Relaxed structures from a DFT study of the reaction AlH3(N(CH3)3)* → AlH2(N(CH3)3)* + H* on Al-terminated θ-CuAl2(001) precovered with 2.2 Me-amd per nm²

They can include metastable forms and reference structures, such as a clean host or a free molecule. Learned potentials proposed many of the starting structures, and made any amorphous part.

A slab (Al80C16Cu30H36N8), relaxed in rev-vdW-DF2 with the first 60 atoms held:
170
Lattice="13.5152 0 0 0 13.5152 0 0 0 25" pbc="T T F"
Al 2.275 0.068 6
Al 5.474 0.428 6
Al 13.447 2.275 6
Al 3.131 2.635 6
Al 7.681 2.771 6
Al 10.88 3.131 6
Al 5.338 4.978 6
Al 8.537 5.338 6
Al 13.087 5.474 6
Al 2.771 5.834 6
Al 10.744 7.681 6
Al 0.428 8.041 6
Al 4.978 8.177 6
Al 8.177 8.537 6
Al 2.635 10.384 6
Al 5.834 10.744 6
Al 10.384 10.88 6
Al 0.068 11.24 6
Al 8.041 13.087 6
Al 11.24 13.447 6
Cu 0 0 7.218
Cu 9.461 1.352 7.218
Cu 5.406 2.703 7.218
Cu 1.352 4.055 7.218
Cu 10.812 5.406 7.218
Cu 6.758 6.758 7.218
Cu 2.703 8.109 7.218
Cu 12.164 9.461 7.218
Cu 8.109 10.812 7.218
Cu 4.055 12.164 7.218
Al 3.987 0.924 8.435
Al 7.186 1.284 8.435
Al 11.736 1.419 8.435
Al 1.419 1.779 8.435
Al 9.393 3.627 8.435
Al 12.591 3.987 8.435
Al 3.627 4.122 8.435
Al 6.826 4.482 8.435
Al 1.284 6.33 8.435
Al 4.482 6.69 8.435
Al 9.033 6.826 8.435
Al 12.232 7.186 8.435
Al 6.69 9.033 8.435
Al 9.889 9.393 8.435
Al 0.924 9.529 8.435
Al 4.122 9.889 8.435
Al 12.096 11.736 8.435
Al 1.779 12.096 8.435
Al 6.33 12.232 8.435
Al 9.529 12.591 8.435
Cu 0 0 9.653
Cu 9.461 1.352 9.653
Cu 5.406 2.703 9.653
Cu 1.352 4.055 9.653
Cu 10.812 5.406 9.653
Cu 6.758 6.758 9.653
Cu 2.703 8.109 9.653
Cu 12.164 9.461 9.653
Cu 8.109 10.812 9.653
Cu 4.055 12.164 9.653
Al 10.683 7.693 10.732
Al 7.995 13.104 10.747
Al 2.294 0.066 10.775
Al 3.125 2.594 10.786
Al 7.689 2.817 10.787
Al 8.507 5.35 10.825
Al 13.086 5.463 10.779
Al 2.789 5.805 10.799
Al 0.412 7.999 10.788
Al 4.984 8.206 10.794
Al 8.167 8.527 10.781
Al 2.614 10.403 10.796
Al 0.06 11.239 10.81
Al 11.226 13.425 10.849
Al 5.47 0.428 10.852
Al 13.42 2.247 10.911
Al 10.91 3.153 10.862
Al 5.339 4.955 10.854
Al 5.851 10.751 10.855
Al 10.359 10.902 10.908
Cu 9.531 1.404 12.114
Cu 10.712 5.48 12.116
Cu 6.712 6.719 12.104
Cu 2.664 8.096 12.104
Cu 12.133 9.439 12.09
Cu 4.109 12.14 12.115
Cu 13.495 13.453 12.134
Cu 5.386 2.693 12.193
Cu 1.293 3.98 12.163
Cu 8.11 10.828 12.184
Al 7.19 1.18 12.95
Al 1.741 1.616 12.992
Al 9.229 3.68 13.004
Al 12.282 7.176 12.971
Al 6.641 8.986 13.049
Al 9.78 9.037 12.976
Al 0.952 9.644 12.99
Al 3.586 4.176 13.052
Al 1.247 6.297 13.078
Al 4.42 6.672 13.076
Al 4.148 9.831 13.065
Al 11.963 11.652 13.121
Al 1.841 12.117 13.114
Al 11.836 1.428 13.155
Al 12.52 4.207 13.173
Al 9.304 12.754 13.203
Al 6.723 4.524 13.322
Al 6.32 12.167 13.317
Al 4.253 0.712 13.442
Al 8.775 6.575 13.447
N 12.425 1.685 15.048
H 12.717 9.618 15.012
N 11.423 11.262 15.024
N 12.142 3.987 15.085
N 9.741 12.863 15.111
H 13.091 13.217 15.062
H 8.881 1.245 15.236
H 11.283 5.88 15.16
N 6.013 12.04 15.25
H 5.565 3.025 15.323
N 6.658 4.795 15.26
H 7.605 10.69 15.32
N 4.517 0.329 15.366
N 8.337 6.427 15.374
H 3.361 2.049 15.656
C 12.362 2.838 15.727
H 9.911 7.771 15.655
C 12.17 10.229 15.742
C 10.529 11.969 15.725
C 12.987 0.539 15.762
C 9.101 0.399 15.905
C 11.731 5.159 15.857
C 7.369 5.693 15.949
C 5.172 12.82 15.941
C 5.802 3.864 15.993
C 6.792 11.035 15.977
H 0.48 0.757 16.152
C 3.708 1.185 16.239
C 9.072 7.359 16.233
H 6.187 10.148 16.242
H 4.844 4.323 16.299
H 11.512 9.548 16.308
H 8.145 0.076 16.356
H 12.582 5.659 16.353
H 12.909 10.667 16.439
H 8.451 8.221 16.546
H 12.349 0.216 16.603
H 2.802 0.67 16.61
H 10.96 4.906 16.605
H 9.768 0.776 16.699
H 6.303 3.445 16.883
H 7.25 11.442 16.895
H 4.28 1.559 17.105
H 9.477 6.872 17.136
C 12.592 2.82 17.219
C 10.391 11.717 17.207
H 0.099 2.464 17.425
C 7.082 5.887 17.422
H 10.048 10.68 17.362
C 4.957 12.545 17.413
H 5.124 11.488 17.648
H 11.905 2.121 17.721
H 12.483 3.808 17.672
H 6.08 5.537 17.686
H 7.154 6.947 17.693
H 11.354 11.812 17.731
H 9.663 12.383 17.676
H 3.937 12.803 17.718
H 7.81 5.34 18.045
H 5.648 13.141 18.033
